Simulation summary

- mercury(II) sulfate (HgSO<sub>4</sub>) (Pmn2<sub>1</sub>), free-standing 2D crystal, 2-layer-thick film: PBE+D3(BJ) cleavage energy E<sub>cl</sub> 0.60 J m-2
- (001)-oriented ε-Ag<sub>3</sub>Sn surface (Pmmn), thickness t = 5.3 Å: PBE electron work function 4.33 eV
- Hf<sub>2</sub>CuAl<sub>3</sub> (Cm), neutral hafnium-site vacancy (site 2 of 2), 36 atoms per supercell: PBEsol mean radial displacement of the defect's first coordination shell (positive outward) -0.060 Å, maximum atomic displacement in the host lattice 0.218 Å
- Hf<sub>4</sub>NbC<sub>5</sub> (I4/mmm): PET-OMat-S (machine-learned potential) ΔE<sub>f</sub> -0.92 eV atom⁻¹
- SiGe (Pmm2), neutral Si vacancy (next to 3 Ge and 1 Si), 32-atom cell: PBE (remark: doubtful) total magnetization of the cell 0.357 μ_B, largest atomic spin magnetic moment 0.018 μ_B
- SnPtSe<sub>4</sub> (P-3m1), bismuth substituting for tin, 1 out of 4: vdW-DF-C09 average DOS within approximately ±0.4 eV of the Fermi level 0.258 states/eV per atom
- Hf<sub>2</sub>Se<sub>3</sub>S (Cm): LDA mean atomic volume 22.7 A^3/atom
- Ti2CoAl3 (P4mm), (110) surface, 6.1 Å film: PBEsol average DOS within approximately ±0.2 eV of the Fermi level 1.071 states/eV per atom
- (11-20)-oriented Ge<sub>4</sub>Si<sub>3</sub>C surface (P3m1), thickness t = 5.7 Å: PBE average DOS within approximately ±0.2 eV of the Fermi level 0.258 states/eV per atom
- (010)-oriented HfTiS<sub>4</sub> surface (Pc), thickness t = 6.2 Å: MACE-MPA-0 (machine-learned potential) (remark: doubtful) γ<sub>surf</sub> 0.18 J m-2
- SnPtS2Se2 (Pm), sheet, 2 layers: r2SCAN (remark: doubtful) ionisation energy 5.46 eV
- MgAl4 (P-1), (010) surface, 18.8 Å film: LDA electron work function 4.03 eV
- GeSb<sub>2</sub>Se<sub>2</sub>Te<sub>2</sub> (R3m): rev-vdW-DF2 bulk elastic modulus 39 GPa
- (100)-oriented rutile ruthenia surface, thickness t = 6.7 Å: PBEsol γ<sub>surf</sub> 1.70 J m-2
- (11-20)-oriented NiPt surface (R-3m), thickness t = 8.0 Å: PBEsol electron work function 5.08 eV
- CdMg<sub>3</sub>SeTe<sub>2</sub>S (Pmm2): PBE (remark: doubtful: it includes the strain energy of another functional's geometry) ΔE<sub>mix</sub> vs. Pmm2 CdMg<sub>3</sub>SeTe<sub>3</sub> and Pmm2 CdMg<sub>3</sub>SeS<sub>3</sub> 13.57 meV/atom
- Zr<sub>4</sub>CN<sub>3</sub> (C2/m): PBEsol mean atomic volume 12.0 A^3/atom
- beta-gallium monoselenide, free-standing 2D crystal, 3-layer-thick film: PBE+D3(BJ) ionisation energy 5.30 eV [measured: GaSe (phase not stated): ionisation energy = 5.4 eV]
- yttrium orthotantalate (YTaO<sub>4</sub>) (P2<sub>1</sub>), neutral interstitial hydrogen, 24 atoms per supercell: PBE (remark: doubtful: the moment doesn't fit the electron count, so bands are partly filled on this k-mesh) total magnetization of the cell 0.777 μ_B, largest atomic spin magnetic moment 0.190 μ_B
- (001)-oriented HfSnSe<sub>4</sub> surface (I4<sub>1</sub>/a), thickness t = 6.9 Å: PBE (remark: doubtful) average DOS within approximately ±0.2 eV of the Fermi level 0.487 states/eV per atom
- (010)-oriented InAlSb<sub>2</sub> surface (Cm), thickness t = 11.5 Å: PBE (remark: doubtful) average DOS within approximately ±0.2 eV of the Fermi level 0.456 states/eV per atom
- (10-10)-oriented NbReSi surface (P-62m), thickness t = 11.9 Å: RPBE (remark: doubtful: it includes the strain energy of another functional's geometry) γ<sub>surf</sub> 2.50 J m-2
- GeSnSi<sub>4</sub>N<sub>8</sub> (P1), boron substituting for silicon (site 4 of 4), 1 out of 8: PBEsol unit-cell parameter a 5.713 Å, lattice parameter b 5.776 Å, cell parameter along the c axis 5.767 Å, mean dopant–neighbour distance over the 4 closest atoms 1.658 Å, per-atom volume change ΔV/V<sub>0</sub> -2.213 %
- cubic barium difluoride, yttrium substituting for barium, 1 out of 8: PET-OMat-S (machine-learned potential) energy of substitution 1.31 eV
- alpha-elemental tin, substitutional germanium impurity, 1 out of 32: PBEsol average DOS within approximately ±0.4 eV of the Fermi level 0.090 states/eV per atom
- La<sub>2</sub>IrAgSb<sub>2</sub> (R3m), lead substituting for silver, 1 out of 4: PET-OMat-S+D3(BJ) (machine-learned potential) energy of substitution 1.55 eV
- CsRbPdCl<sub>6</sub> (F-43m), neutral rubidium-site vacancy, 36 atoms per supercell: B3LYP calculated occupied-unoccupied gap 0.000 eV, largest atomic spin magnetic moment 0.040 μ_B
- (010)-oriented ScCu<sub>3</sub>In<sub>2</sub>O<sub>6</sub> surface (C2/m), thickness t = 14.8 Å: PBE+U ionisation energy 4.40 eV
- YScSi<sub>2</sub>O<sub>7</sub> (C2/m), neutral oxygen-site vacancy (site 5 of 5), 44 atoms per supercell: r2SCAN calculated widest band gap in the vicinity of the Fermi level 3.343 eV, calculated occupied-unoccupied gap 3.343 eV
- InAl3O6 (R3), neutral In vacancy, 40-atom cell: PBE+D4 calculated widest band gap in the vicinity of the Fermi level 3.544 eV, calculated occupied-unoccupied gap 0.017 eV
- (001)-oriented C2/c iron(II) metasilicate clinopyroxene surface, thickness t = 5.0 Å: PBE net spin moment 0.80 μB per atom
- TaRuN (P4/nmm), (100) surface, 4.5 Å film: r2SCAN electron work function 4.39 eV